DFT results

Ni4Ga3Al (No. 146) by DFT (r2SCAN) => worst-axis resistivity scaling figure of merit ρ_0 × λ 20.6 ×10⁻¹⁶ Ω m²